Task: estimate the time-dependent LDA result for MgRh$_6$P$_4$ (space group P$\bar{6}$m2, No. 187).
Answer: main peak position of the TDDFT energy-loss function 23.7 eV

Task: estimate the r2SCAN, from the optical spectrum result for CsKAu (space group Pnma, No. 62) (wavelength: 633, thickness: 10).
Answer: intraband plasma energy ħω_p 2.13 eV

Task: estimate the r2SCAN result for LaIrGe (space group I4$_1$md, No. 109).
Answer: volume 23 A^3/atom

Q: What does r2SCAN give for Tl4SiO4 (space group P42/n)?
A: The CBM effective mass is 1.12 m_e.

Task: estimate the r2SCAN result for LuSF (space group P4/nmm, No. 129).
Answer: total magnetic moment per atom 0.0 μB per atom

Task: estimate the r2SCAN+rVV10 result for Ra$_2$ZnN$_2$ (space group I4/mmm, No. 139).
Answer: minimum eigenvalue of the hole effective-mass tensor 0.63 m_e, largest principal effective mass of holes 1.71 m_e, hole density-of-states effective mass 1.98 m_e, separation ΔE between the top valence band and the next lower band at the hole band edge 0.38 eV, smallest separation ΔE$_{min}$ to the next band for near-edge hole states 0.07 eV and energy separation between the VBM and the opposite-spin valence band edge 0.00 eV

Task: estimate the r2SCAN result for SrMn$_2$N$_2$ (space group P$\bar{3}$m1, No. 164).
Answer: largest principal effective mass of holes 3.49 m_e, separation ΔE between the top valence band and the next lower band at the hole band edge 0.00 eV, minimum energy separation to the next conduction band for states near the CBM 1.30 eV and smallest separation ΔE$_{min}$ to the next band for near-edge hole states 0.00 eV

Q: What does PBEsol give for SbTe$_2$ (space group P$\bar{3}$m1, No. 164) (wavelength: 250, thickness: 10)?
A: The minimum ħω_p over polarizations is 7.31 eV, the ratio of the second-largest to the largest principal plasma energy is 0.85, the reflectivity R(λ = 250 nm) is 44 %, the negative of the ratio of the real to the imaginary part of the permittivity at 250 nm is 0.91, the L* is 94 and the CIE a* is 0.00.

Task: estimate the PBE result for Cs4PbSe3 (space group Cm).
Answer: ΔE$_f$ -0.9 eV/atom

Task: estimate the HSE06 result for Ca$_2$SbI (space group R$\bar{3}$m, No. 166).
Answer: theoretical E$_{gap}$ 1.7 eV

Q: What does PBEsol give for RbZr3C2O2 (space group R-3m) (wavelength: 633, thickness: 10)?
A: The b* is 0.00, the CIELAB chroma is 16, the integrated solar absorptance A$_{sol}$ of an optically flat surface is 60 %, the visible light transmission (VLT) at 10 nm film thickness is 62 %, the hyperbolic bandwidth is 0.88 eV and the variation of reflectance R with polarisation at 633 nm is 9 points.

Q: What does r2SCAN+rVV10 give for InNb$_6$S$_8$ (space group P$\bar{3}$, No. 147)?
A: The max. eigenvalue of the ω$_p$ tensor is 4.42 eV and the range of the plasma energy ħω_p over all directions (highest minus lowest) is 3.81 eV.